First-principles data

r2SCAN+rVV10 predicts that monoclinic HfO2, space group P21/c, doped with nickel (6.25% of cation sites) and containing 3.12% compensating oxygen vacancies (stress-free, one quasi-random Hf30Ni2O62 cell) has a monoclinic angle of 99.5 degrees, a volume per cation site of 34.16 Å³ and a net spin moment of the cell (from a start with parallel spins) of 4 μB. r2SCAN+rVV10 gives the monoclinic polymorph of Hf0.5Zr0.5O2 (space group P21/c) (clamped to the polar phase's (101) plane at +2% biaxial strain, in its own lowest orientation, one quasi-random Hf16Zr16O64 cell) a monoclinic angle of 94.6 degrees, a volume per cation site of 32.79 Å³ and a mean in-plane stress (positive if tensile) of -10.9 GPa. r2SCAN+rVV10 gives monoclinic Hf0.5Zr0.5O2, space group P21/c, doped with samarium (12.5% of cation sites) and containing 3.12% compensating oxygen vacancies (stress-free, one quasi-random Hf14Zr14Sm4O62 cell) a monoclinic angle of 98.7 degrees and a volume per cation site of 35.61 Å³. r2SCAN+rVV10 gives monoclinic (P21/c) ZrO2 with Se on 1.56% of the anion sites (stress-free, Zr32O63Se cell) a monoclinic angle of 98.9 degrees and a volume per cation site of 35.20 Å³. r2SCAN+rVV10 predicts that monoclinic (P21/c) Hf0.5Zr0.5O2 with La on 6.25% of the cation sites and compensating vacancies on 1.56% of the O sites (stress-free, one quasi-random Hf15Zr15La2O63 cell) has a monoclinic angle of 98.6 degrees and a volume per cation site of 35.14 Å³. r2SCAN+rVV10 predicts that monoclinic HfO2, space group P21/c, doped with chromium (6.25% of cation sites) and containing 1.56% compensating oxygen vacancies (stress-free, one quasi-random Hf30Cr2O63 cell) has a monoclinic angle of 99.3 degrees, a volume per cation site of 34.12 Å³ and a net spin moment of the cell (from a start with parallel spins) of 6 μB. r2SCAN+rVV10 predicts that N-doped monoclinic ZrO2 (P21/c) with N on 3.12% of anion sites and charge-compensating vacancies on 1.56% of O sites (stress-free, Zr32O61N2 cell) has a monoclinic angle of 99.3 degrees and a volume per cation site of 35.17 Å³. r2SCAN+rVV10 gives Hf0.5Zr0.5O2:Y,P (9.38 and 9.38 cat%, respectively) in the monoclinic P21/c phase (stress-free, one quasi-random Hf13Zr13Y3P3O64 cell) (remark: a more distorted form of the stress-free monoclinic phase is lower) a monoclinic angle of 99.1 degrees and a volume per cation site of 35.02 Å³. r2SCAN+rVV10 gives Si-doped m-HfO2 (P21/c), 12.5 cat% Si (stress-free, one quasi-random Hf28Si4O64 cell) (remark: the monoclinic phase is strongly distorted) a monoclinic angle of 96.9 degrees and a volume per cation site of 33.68 Å³. r2SCAN+rVV10 gives monoclinic (P21/c) ZrO2 with Si on 6.25% of the cation sites (clamped to the polar phase's (001) plane at +3% biaxial strain, in its own lowest orientation, one quasi-random Zr30Si2O64 cell) a monoclinic angle of 100.2 degrees, a volume per cation site of 35.78 Å³ and a mean in-plane stress (positive if tensile) of 5.5 GPa. r2SCAN+rVV10 gives monoclinic (P21/c) HfO2 with Sn on 12.5% of the cation sites (stress-free, one quasi-random Hf28Sn4O64 cell) a monoclinic angle of 98.9 degrees and a volume per cation site of 34.31 Å³. r2SCAN+rVV10 predicts that calcium-doped monoclinic ZrO2, S.G. P21/c, 3.12% cation-site doping, O-site vacancies 1.56% compensating and 1.56% uncompensated (stress-free, one quasi-random Zr31CaO62 cell) has a monoclinic angle of 99.1 degrees and a volume per cation site of 35.15 Å³. r2SCAN+rVV10 gives monoclinic ZrO2 of space group P21/c doped with Y (6.25% of cation sites) and Sc (6.25% of cation sites), compensated by vacancies on 3.12% of O sites (stress-free, one quasi-random Zr28Y2Sc2O62 cell) a monoclinic angle of 99.0 degrees and a volume per cation site of 35.37 Å³. r2SCAN+rVV10 gives monoclinic HfO2, space group P21/c, doped with lanthanum (12.5% of cation sites) and containing 3.12% compensating oxygen vacancies (stress-free, one quasi-random Hf28La4O62 cell) a monoclinic angle of 98.4 degrees and a volume per cation site of 35.66 Å³. r2SCAN+rVV10 predicts that Sn-doped m-HfO2 (P21/c), 3.12 cat% Sn (stress-free, one quasi-random Hf31SnO64 cell) has a monoclinic angle of 99.2 degrees and a volume per cation site of 34.26 Å³. r2SCAN+rVV10 gives monoclinic Hf0.5Zr0.5O2, space group P21/c, doped with lanthanum (18.8% of cation sites) and containing 4.69% compensating oxygen vacancies (stress-free, one quasi-random Hf13Zr13La6O61 cell) a monoclinic angle of 97.5 degrees and a volume per cation site of 36.68 Å³. r2SCAN+rVV10 gives monoclinic Hf0.5Zr0.5O2, space group P21/c, doped with strontium (3.12% of cation sites) and containing 1.56% compensating oxygen vacancies (clamped to the polar phase's (001) plane at 0% biaxial strain, in its own lowest orientation, one quasi-random Zr16Hf15SrO63 cell) a monoclinic angle of 98.5 degrees, a volume per cation site of 34.64 Å³ and a mean in-plane stress (positive if tensile) of -0.9 GPa. r2SCAN+rVV10 gives monoclinic (P21/c) HfO2 with Nb on 6.25% of cation sites and N on 3.12% of anion sites (stress-free, one quasi-random Hf30Nb2O62N2 cell) a monoclinic angle of 99.4 degrees and a volume per cation site of 34.17 Å³. r2SCAN+rVV10 gives yttrium-doped monoclinic ZrO2, S.G. P21/c, 6.25% cation-site doping, O-site vacancies 1.56% compensating and 1.56% uncompensated (stress-free, one quasi-random Zr30Y2O62 cell) a monoclinic angle of 99.1 degrees and a volume per cation site of 35.45 Å³. r2SCAN+rVV10 predicts that ZrO2:Al,Ta (6.25 and 6.25 cat%, respectively) in the monoclinic P21/c phase (stress-free, one quasi-random Zr28Al2Ta2O64 cell) has a monoclinic angle of 98.9 degrees and a volume per cation site of 34.55 Å³. r2SCAN+rVV10 gives monoclinic Hf0.5Zr0.5O2 of space group P21/c doped with La (6.25% of cation sites) and Si (3.12% of cation sites), compensated by vacancies on 1.56% of O sites (stress-free, one quasi-random Zr15Hf14La2SiO63 cell) a monoclinic angle of 98.7 degrees and a volume per cation site of 35.48 Å³. r2SCAN+rVV10 gives the monoclinic polymorph of ZrO2 (space group P21/c) (clamped to the polar phase's (011) plane at -1% biaxial strain, in its own lowest orientation) a monoclinic angle of 95.4 degrees, a volume per cation site of 36.07 Å³ and a mean in-plane stress (positive if tensile) of 7.1 GPa. r2SCAN+rVV10 gives monoclinic HfO2, space group P21/c, doped with iron (12.5% of cation sites) and containing 3.12% compensating oxygen vacancies (stress-free, one quasi-random Hf28Fe4O62 cell) a monoclinic angle of 99.3 degrees, a volume per cation site of 34.03 Å³ and a net spin moment of the cell (from a start with parallel spins) of 20 μB. r2SCAN+rVV10 predicts that monoclinic (P21/c) Hf0.5Zr0.5O2 with La on 6.25% of the cation sites, Sc on 6.25% of the cation sites and compensating vacancies on 3.12% of the O sites (stress-free, one quasi-random Hf14Zr14La2Sc2O62 cell) has a monoclinic angle of 97.9 degrees and a volume per cation site of 35.10 Å³.